Simulation summary

Crystal, Case, Theory, Remark, "Energy of the transition state less that on the clean surface, both relative to the gas [eV]"
the reaction HCOOH* → CHOH* + O* on Rh(111) precovered with 9.9 CO per nm², 1.01 nm² cell, optB88-vdW//rev-vdW-DF2, "the same calculation in rev-vdW-DF2 missed its lab check on clean surfaces' barriers; the barrier may be too high, as the path starts above the reactants' lowest state; the clean surface's value is doubtful", 0.78
the reaction Ru(tmm)(CO)3* → Ru(tmm)(CO)2* + CO* on Ru(0001) precovered with 10.1 O per nm², "1.59 nm² cell, tmm: trimethylenemethane", r2SCAN+rVV10//rev-vdW-DF2, the same calculation in rev-vdW-DF2 missed its lab check on clean surfaces' barriers; the clean surface's value is doubtful, 1.88
reaction Mo(Cp)* → Mo* + (Cp)* on Mo(110) precovered with 10.7 O per nm², 1.12 nm² cell, rev-vdW-DF2, "this method missed its lab check on clean surfaces' barriers; the layer has a lower arrangement that the search missed; the saddle has no imaginary mode on a rigid slab; the layer rearranges into a higher form than its reference, and a lower one may exist; DFT didn't follow the whole path; it binds differently on the clean surface", 2.79
reaction AlH3(N(CH3)3)* → AlH3* + N(CH3)3* on Al/Ni-terminated NiAl(110) precovered with 3.7 (Cp) per nm², 1.64 nm² cell, rev-vdW-DF2, "this method missed its lab check on clean surfaces' barriers; only an estimate, as no saddle converged; the clean surface's cell may differ in width; the clean surface's value is doubtful", 0.85
reaction Ir(acac)3* → Ir(CH3C(O)CC(CH3)O)(acac)2* + H* on Ir(111) precovered with 3.7 NH per nm², "1.61 nm² cell, acac: acetylacetonate", r2SCAN+rVV10//rev-vdW-DF2, "the same calculation in rev-vdW-DF2 missed its lab check on clean surfaces' barriers; the layer rearranges into a higher form than its reference, and a lower one may exist; the search may have missed a lower arrangement of the layer; it binds differently on the clean surface", 1.12
reaction SiH3N(CH3)2* → N(CH3)2* + SiH3* on Si-terminated tetragonal MoSi2(112) precovered with 12.1 O per nm², 1.24 nm² cell, rev-vdW-DF2, this method missed its lab check on clean surfaces' barriers; the layer has a lower arrangement that the search missed; the surface itself rearranges; may include a further rebuilding of the surface, 0.70
reaction Cu(iPr-amd)* → Cu(CH3CH(CH2)NC(CH3)NCH(CH3)CH3)* + H* on Al-terminated θ-CuAl2(001) precovered with 15.9 Al per nm², "1.83 nm² cell, iPr-amd: N,N'-diisopropylacetamidinate", RPBE//rev-vdW-DF2, the clean surface was searched harder than the layer, 0.24